Relaxed structures from a DFT study of SiI2OCH3 adsorbed on Si-terminated ZrSi2(021) (axes c < a < b)

They can include metastable forms and reference structures, such as a clean host or a free molecule. Learned potentials proposed many of the starting structures, and made any amorphous part.

A slab (CH3I2OSi37Zr18), relaxed in rev-vdW-DF2 with the first 30 atoms held:
62
Lattice="9.9472 0 0 -3.7619 9.2084 0 0 0 25" pbc="T T F"
Si 2.498 0.55 6
Si 4.559 3.619 6
Si 6.621 6.689 6
Si 7.399 1.712 6.352
Si -0.487 4.781 6.352
Si 1.575 7.851 6.352
Zr 9.669 0.187 7.045
Zr 1.783 3.256 7.045
Zr 3.845 6.326 7.045
Zr 4.782 1.242 7.301
Zr 6.844 4.311 7.301
Zr -1.041 7.381 7.301
Si -0.833 2.787 7.994
Si 1.229 5.856 7.994
Si 3.291 8.926 7.994
Si 2.007 0.879 8.345
Si 4.068 3.949 8.345
Si 6.13 7.018 8.345
Si 5.917 2.707 9.291
Si -1.969 5.777 9.291
Si 0.093 8.846 9.291
Si 8.756 0.8 9.642
Si 0.871 3.869 9.642
Si 2.932 6.939 9.642
Zr 3.141 2.345 10.335
Zr 5.202 5.414 10.335
Zr -2.683 8.484 10.335
Zr 6.14 0.33 10.591
Zr 8.202 3.4 10.591
Zr 0.316 6.469 10.591
Si 0.512 1.875 11.245
Si 4.639 8.039 11.243
Si 2.573 4.955 11.27
Si 5.416 3.019 11.686
Si -2.495 6.14 11.659
Si -0.433 9.204 11.68
Si 7.24 1.822 12.639
Si -0.681 4.909 12.589
Si 1.402 7.965 12.575
Si 2.241 2.882 12.997
Si 4.344 6.073 12.983
Si -3.56 9.059 12.969
Zr 4.555 1.34 13.727
Zr 6.634 4.455 13.661
Zr -1.255 7.515 13.655
Zr -0.343 2.491 13.785
Zr 3.747 8.609 13.842
Zr 1.638 5.557 13.861
Si 3.989 4.075 14.265
Si 1.775 0.939 14.524
Si 5.972 7.166 14.54
Si -0.893 4.983 14.939
Si 1.235 8.07 14.902
Si 7.31 1.867 15.037
Si 5.707 3.231 16.012
O 4.484 1.997 16.112
I 2.694 4.796 16.516
H 3.395 0.53 17.047
C 4.245 1.185 17.279
H 5.137 0.584 17.518
H 3.994 1.834 18.13
I 6.276 3.945 18.341
